Calculated properties

An O atom (in CO; bonded to C) of the adsorbed product of the step Ru(dmbd)(CO)3 → Ru(dmbd)(CO)2* + CO* (dmbd = 2,3-dimethylbutadiene) on adsorbate-free Al (111) facet (coverage = 0.91/nm2) was studied in r²SCAN+rVV10 (remark: the product may have lower forms), where its length of the O–C bond equals 1.15 Å and its vertical offset Δz from the highest non-H atom of the pre-adsorption surface equals 3.2 Å.
An O atom (in C5H7O2; bonded to C, and to Hf of the surface; accepting an H bond from O; one of 2 alike) of reacted acetylacetone (enol) (split into C5H7O2 (on Hf) and H (on O)) on HfO2(-111) (monoclinic, hydroxylated, 2.3 terminal OH nm⁻² + 2.3 bridging OH nm⁻²) (coverage = 0.76/nm2) was studied in r²SCAN+rVV10 (remark: other products may be lower), where its length of the O–C bond equals 1.28 Å, its d(O–Hf_surf) equals 2.23 Å, its length of the hydrogen bond accepted from oxygen, measured between H and the acceptor equals 1.72 Å and its vertical offset Δz from the highest non-H atom of the pre-adsorption surface equals 0.4 Å.